Computed values

[LDA on r²SCAN+rVV10 geometries] Pca2_1 HfO2 (111) slab in vacuum (5 cation layers), polar axis c, with 1 × (O²⁻ added on the positive face and O²⁻ taken off on the negative face) per 45 Å² cell (remark: not checked against measurements; includes the effect of the field from its faces' net charge): surface excess energy per unit area relative to the parent crystal, averaged over both sides = 1.748 J m⁻², ΔE_tot w.r.t. the bulk P21/c phase = 538.7 meV per cation, surface charge-pair formation energy E_f with respect to the clean film (per pair, negative when favoured) = 0.445 eV